Calculated properties

When the aqueous oxidation of the Si-H bond of Si(NH2)3-H (a cluster model of hydrogen-rich nitride or polysilazane) by HO2⁻ (3 further explicit waters, etchant at 1 mol/L, multistep oxidation) is calculated with ωB97M-V/SMD//B3LYP-D4 (remark: this method missed its lab check), the electronic energy of the entrance-channel complex relative to the separated-reactant asymptote is -41.4 kJ mol⁻¹, the relative electronic energy of TS1 (Si–O bond forming, separated reactants = 0) is -23.8 kJ mol⁻¹, the E_el(adduct intermediate) − E_el(separated reactants) is -43.5 kJ mol⁻¹ and the electronic energy of the post-reaction complex with respect to the separated reactants is -501.6 kJ mol⁻¹.
When the aqueous cleavage of the Si-O bond of Si(CH3)3-OSi(OH)3 (a cluster model of a silylated oxide or low-k film) by HF with acetic acid (explicit solvation by 3 extra waters, 1 molar etchant in preassociated form, associative channel) is calculated with ωB97M-V/SMD//B3LYP-D4 (remark: this method missed its lab check), the electronic energy of the entrance-channel complex relative to the separated-reactant asymptote is -47.4 kJ mol⁻¹, the E_el(TS1) − E_el(separated reactants) for Si–F bond formation with 2 H transfers is 27.7 kJ mol⁻¹, the E_el(adduct intermediate) − E_el(separated reactants) is 22.6 kJ mol⁻¹, the electronic energy of transition state 2, where the silicon–oxygen bond breaks and 3 hydrogen transfers occur, relative to infinitely separated reactants is 29.3 kJ mol⁻¹ and the electronic energy of the post-reaction complex with respect to the separated reactants is -54.9 kJ mol⁻¹.
We ran ωB97M-V/SMD//B3LYP-D4 on the aqueous Si(OH)3-OSiH3 + F⁻ reaction (Si–O cleavage, SiO2 cluster model) (1 further explicit water, etchant at 1 mol/L, associative path) (remark: this method missed its lab check; with so few waters the separated reactants lie too high, so the etchant seems too reactive) and found that its electronic energy of the entrance-channel complex relative to the separated-reactant asymptote is -64.6 kJ mol⁻¹, its relative electronic energy of TS1 (Si–F bond forming, separated reactants = 0) is -54.2 kJ mol⁻¹, its E_el(adduct intermediate) − E_el(separated reactants) is -73.9 kJ mol⁻¹, its electronic energy of the second saddle point (Si-O breaking) relative to the separated-reactant asymptote is -33.3 kJ mol⁻¹ and its electronic energy of the post-reaction complex with respect to the separated reactants is -47.2 kJ mol⁻¹.
We ran ωB97M-V/SMD//B3LYP-D4 on the aqueous cleavage of the Si-N bond of Si(NH2)2F-NHSiH3 (a cluster model of silicon nitride) by F⁻ (3 further explicit waters, etchant at 1 mol/L, associative path) (remark: this method missed its lab check) and found that its electronic energy of the entrance-channel complex relative to the separated-reactant asymptote is -44.8 kJ mol⁻¹, its E_el(TS1) − E_el(separated reactants) for Si–O bond formation with H transfer is 0.3 kJ mol⁻¹, its ΔE_el (separated reactants → INT1 adduct) is -25.3 kJ mol⁻¹, its second-step (2 H transfers) transition-state electronic energy relative to the reactants at infinite separation is -4.3 kJ mol⁻¹, its E_elec rel. to isolated reactants (2nd intermediate, adduct) is -91.9 kJ mol⁻¹ and its electronic energy of TS3 (Si–F bond formation) relative to separated reactants is -21.8 kJ mol⁻¹.
When the aqueous cleavage of the Sn-O bond of Sn(OH)3-OSi(OH)3 (a cluster model of a silicate of Sn) by HF2⁻ (3 further explicit waters, etchant at 1 mol/L, a path on which the metal first binds the new group) is calculated with ωB97M-V/SMD//B3LYP-D4 (remark: this method missed its lab check; includes the metal's uptake of water; the metal may hold too few waters; forms with a further bridge, which can be much lower, were left out), the electronic energy of the entrance-channel complex relative to the separated-reactant asymptote is -133.8 kJ mol⁻¹, the relative electronic energy of TS1 (Sn–F bond forming, separated reactants = 0) is -99.4 kJ mol⁻¹, the first-intermediate electronic energy (after the metal binds a new group other than water, before bond cleavage) referenced to the reactants at infinite separation is -167.6 kJ mol⁻¹, the relative electronic energy of TS2 (Sn–F bond forming, separated reactants = 0) is -122.5 kJ mol⁻¹, the electronic energy of the second reaction intermediate referenced to the free reactants (before bond cleavage, metal bearing a new non-water ligand) is -187.0 kJ mol⁻¹ and the electronic energy of the third transition state (2 hydrogen transfers) with respect to the isolated reactants is -148.3 kJ mol⁻¹.
When the aqueous cleavage of the Hf-O bond of Hf(OH)3-OTi(OH)3 (a cluster model of doped or mixed HfO2) by OH⁻ (extra explicit H2O: 3, etchant: 1 mol/L, reaction type: hydrolysis) is calculated with ωB97M-V/SMD//B3LYP-D4 (remark: this method missed its lab check; includes the metal's uptake of water; the metal may hold too few waters; forms with a further bridge, which can be much lower, were left out), the electronic energy of the entrance-channel complex relative to the separated-reactant asymptote is -180.4 kJ mol⁻¹, the ΔE_elec(TS, Hf–O cleavage) vs. separated reactants is -123.9 kJ mol⁻¹ and the electronic energy of the post-reaction complex with respect to the separated reactants is -155.3 kJ mol⁻¹.
When the aqueous oxidation of the Si-C bond of Si(OH)3-CH3 (a cluster model of a low-k organosilicate) by HO2⁻ (explicit solvation by 3 extra waters, 1 molar etchant, oxidation in more than one elementary step) is calculated with ωB97M-V/SMD//B3LYP-D4 (remark: this method missed its lab check), the electronic energy of the entrance-channel complex relative to the separated-reactant asymptote is -67.8 kJ mol⁻¹, the relative electronic energy of TS1 (Si–O bond forming, separated reactants = 0) is -33.4 kJ mol⁻¹, the E_el(adduct intermediate) − E_el(separated reactants) is -45.7 kJ mol⁻¹ and the electronic energy of the post-reaction complex with respect to the separated reactants is -408.5 kJ mol⁻¹.
We ran ωB97M-V/SMD//B3LYP-D4 on the aqueous cleavage of the Si-O bond of Si(OH)F2-OSi(OH)3 (a cluster model of SiO2) by HF with H3O⁺ (3 further explicit waters, etchant at 1 mol/L, its parts already together, associative path) (remark: this method missed its lab check) and found that its electronic energy of the entrance-channel complex relative to the separated-reactant asymptote is -52.1 kJ mol⁻¹, its relative electronic energy of TS1 (Si–F bond forming, separated reactants = 0) is -41.6 kJ mol⁻¹, its ΔE_el (separated reactants → INT1 adduct) is -69.4 kJ mol⁻¹, its second-step (H transfer) transition-state electronic energy relative to the reactants at infinite separation is -35.9 kJ mol⁻¹, its E_elec rel. to isolated reactants (2nd intermediate, adduct) is -41.4 kJ mol⁻¹ and its electronic energy of TS3 (Si-O bond cleavage) relative to the separated reactants is -38.2 kJ mol⁻¹.